Calculated properties

Crystal; Space group; System; Functional; Remark; Result
Sc2SbAs; P4/nmm, no. 129; (001) facet; r2SCAN meta-GGA; -; γ_surf 0.4 J/m²
Tl2GeSiTe4; I-42m, no. 121; -; r2SCAN+rVV10; -; calculated electronic band gap 0.0 eV
Ta7Nb12N20; P63/mmc, no. 194; -; r2SCAN meta-GGA; -; "density 10.41 g/cm^3; decomposition energy (negative if stable) 41 meV per atom; cohesive energy 7.16 eV atom⁻¹; electronic density of states at the Fermi level N(EF) 0.19 per eV per atom"
AlVO4; Cmcm, no. 63; -; GW (G0W0@r2SCAN); -; calculated electronic band gap 5.6 eV
MnNi3Al4; Cmmm, no. 65; (110) facet; r2SCAN meta-GGA; -; γ_surf 1.8 J/m²
Sr2PdO3; Immm; start: r²SCAN; GW (G0W0@r2SCAN); -; calculated electronic band gap 2.2 eV
Ni15Au6Si; P3, no. 143; -; r2SCAN meta-GGA; the magnetic order is undecided; net spin moment 0.4 μB per atom
GaSnTaO6; P42nm, no. 102; -; r2SCAN meta-GGA; -; "Fröhlich polaron coupling constant αe of conduction-band electrons 1.96; Fröhlich polaron binding energy for electrons 161.6 meV; effective mass of the large electron polaron 1.012 m_e; hole Fröhlich coupling constant α 2.93; large-polaron binding energy Ep (holes) 246.6 meV; hole large-polaron effective mass 3.083 m_e"
KHf20Ta6C24Se4; Pm, no. 6; -; r2SCAN meta-GGA; -; "density 11.70 g/cm^3; decomposition energy (negative if stable) 41 meV per atom; cohesive energy 7.76 eV atom⁻¹; electronic density of states at the Fermi level N(EF) 0.18 per eV per atom"
Ta3Ga2B4; Immm, no. 71; -; r2SCAN meta-GGA; -; bulk modulus K 224 GPa
WRh; Pnma, no. 62; -; r2SCAN meta-GGA; -; "root-mean-square band velocity at EF 3.88 10⁵ m/s; plasma frequency along the a axis 3.97 eV; ωp,b 4.84 eV; plasma frequency ωp along c 4.14 eV"
Hf2VSi2; P4/mbm, no. 127; -; r2SCAN meta-GGA; -; bulk modulus K 156 GPa
Tc3As7; Im-3m, no. 229; (111) facet; r2SCAN+rVV10; -; γ_surf 1.2 J/m²
KSc4As3Te2; R-3m, no. 166; -; r2SCAN meta-GGA; -; "density 4.71 g/cm^3; decomposition energy (negative if stable) 45 meV per atom; cohesive energy 4.52 eV atom⁻¹; electronic density of states at the Fermi level N(EF) 0.13 per eV per atom"
ZnIBr; Pmmn; -; rev-vdW-DF2; -; net spin moment 0.0 μB per atom
HfTaCo3Ga; P63mc; no spin; r2SCAN meta-GGA; -; cell volume per atom 13 Å3/atom
HfFeAl; Cmcm; -; r2SCAN meta-GGA; -; bulk modulus K 133 GPa
(NH4)3CsSn4F12; P1, no. 1; -; r2SCAN meta-GGA; -; calculated electronic band gap 3.7 eV
Hf3MnBe5; P-62m, no. 189; -; r2SCAN meta-GGA; -; formation energy from the elements -0.1 eV atom⁻¹
OsIr2; I4/mmm, no. 139; (102) facet; r2SCAN+rVV10; -; vacuum work function 5.3 eV
LuFeCo; Imma, no. 74; -; r2SCAN meta-GGA; -; bulk modulus K 120 GPa
Al2Mo3N6; P63/mcm, no. 193; -; r2SCAN meta-GGA; -; net spin moment 0.0 μB per atom
NaZn4Ga; P-6m2, no. 187; -; r2SCAN+rVV10; -; cell volume per atom 17 Å3/atom
Ca3Mg3Te2O12; R3, no. 146; -; r2SCAN+rVV10; -; bulk modulus K 116 GPa
stannite-type CuZn2GaSe4; -; -; HSE06 hybrid DFT; -; cell volume per atom 23 Å3/atom
Ba2Rh2Cu4P5; I4/mmm, no. 139; (001) facet; r2SCAN meta-GGA; -; γ_surf 0.8 J/m²
WPt3; Pmmn, no. 59; -; r2SCAN meta-GGA; -; formation energy from the elements -0.3 eV atom⁻¹
Mg2C3; Pnnm; -; HSE06 hybrid DFT; -; calculated electronic band gap 2.4 eV
RbAcTa2O7; P4/mmm, no. 123; -; r2SCAN meta-GGA; -; cell volume per atom 16 Å3/atom
K8Ba8Nb8TeS31; Pm, no. 6; -; HSEsol; -; calculated electronic band gap 2.9 eV
Ca10(O2)(PO4)6; P-3, no. 147; (10-12) facet; r2SCAN meta-GGA; -; γ_surf 0.9 J/m²
TiAl2; C2/m, no. 12; -; DFT (PBEsol); -; net spin moment 0.0 μB per atom